formula, case, functional, remark, smallest bond length d(Si–Br) [Å], d_max(Si–Br) [Å], adsorbate–surface Si–Ti bond length [Å], height z (z = 0 at the top heavy atom of the adsorbate-free surface) [Å]
bare TiN(100) surface, "Si atom (in Br3Si; bonded to 3 Br, and to Ti of the surface) of reacted SiBr4 (split into Br3Si (on Ti) and Br (on Ti)), coverage 0.86 per nm²", r2SCAN+rVV10, other products may be lower, 2.24, 2.41, 2.68, 2.5